First-principles data

Q: What does PBE give for rhombohedral GaAl3Se6 (R3)?
A: The bulk modulus is 71 GPa.

Q: What does MACE-MPA-0+D3(BJ) (machine-learned potential) give for rhombohedral InAlY2N4 (R3m)?
A: The bulk modulus is 184 GPa.

Q: What does PET-MAD-S 1.6 (machine-learned potential) give for zinc-blende GaN (F-43m)?
A: The bulk modulus is 189 GPa.
When GaN (wurtzite, P63mc) is measured, the bulk modulus is 210 GPa (Brillouin scattering).

Task: estimate the MACE-MPA-0 (machine-learned potential) result for rhombohedral PdCo3Si4 (R3).
Answer: bulk modulus 223 GPa

Q: What does PET-OMAD-S (machine-learned potential) give for In4PbTe3 (I4/mcm)?
A: The bulk modulus is 33 GPa.

Task: estimate the PET-OMat-S (machine-learned potential) result for tetragonal Ni2CoFeSi8 (P4mm).
Answer: bulk modulus 145 GPa

Q: What does LDA give for cubic CaRbF3?
A: The bulk modulus is 64 GPa.
Experimentally, CaRbF3 (Pm-3m) has a bulk modulus of 50.33 GPa (cubic perovskite, 298 K, adiabatic, from single-crystal elastic constants, ultrasonic pulse).

Q: What does PBEsol give for β-Sn3N4?
A: The bulk modulus is 115 GPa.
As measured, Sn3N4 (γ, spinel, Fd-3m) has a bulk modulus of 149 GPa (equation of state).

Q: What does PET-OMAD-S (machine-learned potential) give for tetragonal NbVC2 (P4/mmm)?
A: The bulk modulus is 278 GPa.

Q: What does PET-OMat-S (machine-learned potential) give for orthorhombic ZnCdP4 (F222) (in the unit cell of CdZnAs4)?
A: The bulk modulus is 18 GPa.

Q: What does PET-OMat-S (machine-learned potential) give for TaNbP2 (Fmm2)?
A: The bulk modulus is 195 GPa.

Q: What does optB88-vdW give for L12 TiPd3 (Pm-3m)?
A: The bulk modulus is 186 GPa.

Task: estimate the GFN1-xTB (tight binding) result for orthorhombic Ga6NP5 (C222).
Answer: bulk modulus 71 GPa

Task: estimate the r²SCAN result for rhombohedral Mg6SSe5 (R3).
Answer: bulk modulus 51 GPa

Task: estimate the GFN1-xTB (tight binding) result for monoclinic VTaTi2C4 (C2/m).
Answer: bulk modulus 247 GPa

Q: What does PET-OMAD-S (machine-learned potential) give for orthorhombic Ta2P3 (Pnma)?
A: The bulk modulus is 165 GPa.

Task: estimate the r²SCAN result for tetragonal ZrSiSe (P4/nmm).
Answer: bulk modulus 77 GPa
Experimentally, ZrSiSe (P4/nmm) has a bulk modulus of 80 GPa (tetragonal P4/nmm, 298 K, Birch-Murnaghan fit, B0' = 16, high-pressure synchrotron XRD).

Task: estimate the SevenNet-0 (machine-learned potential) result for Cd2HgSe3 (Imm2).
Answer: bulk modulus 44 GPa

Task: estimate the PBE result for Ni.
Answer: bulk modulus 199 GPa
Experiment gives it a bulk modulus of 186 GPa (isothermal).

Task: estimate the PET-OMAD-S (machine-learned potential) result for trigonal Zn3SeTe2 (P3m1).
Answer: bulk modulus 53 GPa

Task: estimate the MACE-MPA-0 (machine-learned potential) result for rhombohedral Al2NP (R-3m).
Answer: bulk modulus 115 GPa

Task: estimate the MACE-MPA-0 (machine-learned potential) result for rhombohedral NiVSi4 (R-3m).
Answer: bulk modulus 110 GPa

Task: estimate the PET-OMat-S (machine-learned potential) result for monoclinic NbW3GeSi7 (Cm).
Answer: bulk modulus 196 GPa

Q: What does PET-MAD-S 1.6 (machine-learned potential) give for monoclinic Zn4Se3Te (Cm)?
A: The bulk modulus is 56 GPa.

Task: estimate the revPBE result for trigonal Sn4PdAu3 (P-3m1).
Answer: bulk modulus 69 GPa

Task: estimate the BLYP result for rhombohedral HgCs2S2O6 (R-3m).
Answer: bulk modulus 39 GPa

Task: estimate the PBEsol result for anatase TiO2 (I4_1/amd).
Answer: bulk modulus 190 GPa
Experiment gives it a bulk modulus of 179 GPa (anatase).

Q: What does SevenNet-0 (machine-learned potential) give for Ba2FeNbO6 (Amm2)?
A: The bulk modulus is 120 GPa.

Q: What does revPBE give for TiNbC2 (P4/mmm)?
A: The bulk modulus is 272 GPa.

Task: estimate the CHGNet 0.3.0 (machine-learned potential) result for C (Fd-3m).
Answer: bulk modulus 318 GPa
Experiment gives C (Fd-3m) a bulk modulus of 442 GPa (cubic, 298 K).

Task: estimate the PET-OMAD-S (machine-learned potential) result for orthorhombic GaAl7P4As4 (Pmm2).
Answer: bulk modulus 76 GPa

Task: estimate the MACE-MPA-0 (machine-learned potential) result for orthorhombic TaCa2ScO6 (Pmm2).
Answer: bulk modulus 103 GPa